Simulation summary

Calculations on an ordered Ba0.25Ca0.75Se(110) slab [P4/mmm, No. 123] (6.1 Å film) with HSEsol yield an electron affinity χ of 1.90 eV.
With HSE06+D3(BJ), we obtain for an indium atom occupying a platinum lattice site (InPt) (site 1 of 2) in SnPt3Se8 [P-3m1, No. 164] (1 in 9) a D(E) averaged from about 0.4 eV below to about 0.4 eV above E_F of 0.092 states/eV per atom.
With EV93, we obtain for a tungsten atom occupying a vanadium lattice site (W_V) in NiVO4 [Imma, No. 74] (1 in 6) a total magnetization of the cell of 6.928 μB and a largest single-site spin moment (m_max) of 1.033 μB.
Calculations on BeZnHg3Te5 [Pm, No. 6] with PBEsol yield a volume of 30.7 Å³ per atom.
Calculations on a germanium atom occupying a phosphorus lattice site (GeP) (site 2 of 2) in BaH2SiP4O14 [P-1, No. 2] (1 in 8) with r²SCAN yield a total magnetization of the cell of 1 μB and a largest single-site spin moment (m_max) of 0.497 μB.
With r2SCAN+SOC, we obtain for a BaAu2GaSi(100) slab [P4/nmm, No. 129] (6.8 Å film) a D(E) averaged from about 0.2 eV below to about 0.2 eV above E_F of 0.573 states/eV per atom.
Calculations on a lanthanum atom occupying a zirconium lattice site (LaZr) (site 1 of 2) in BaSr3Zr4O12 [Pm, No. 6] (1 in 8) with r²SCAN yield a ΔE_sub of 4.59 eV.
With r²SCAN, we obtain for Cs2GeBr6 [Fm-3m, No. 225] a unit-cell parameter a of 10.83 Å.
With r²SCAN, we obtain for InCuFe2Se4 [I-42m, No. 121] a largest single-site spin moment (m_max) of 3.337 μB.
Calculations on SrNbIr2Al [I-4m2, No. 119] with r²SCAN yield a unit-cell parameter a of 4.258 Å and a lattice parameter c of 11.08 Å.
Calculations on CaScAuTe3 [P21/m] with HISS yield an effective mass of electrons of 0.40 m0.
Calculations on an iridium atom occupying a cobalt lattice site (IrCo) (site 1 of 4) in Fe8Co7Ni [Fmmm, No. 69] (1 in 14) with r²SCAN yield a D(E) averaged from about 0.4 eV below to about 0.4 eV above E_F of 0.600 states/eV per atom, a spin polarization near the Fermi level of -55.29 %, a total magnetization of the cell of 74.89 μB and a largest single-site spin moment (m_max) of 3.134 μB.